According to HSE06 hybrid DFT, Ca6HfO8 [#225] has a ΔHf of -3.15 eV per atom.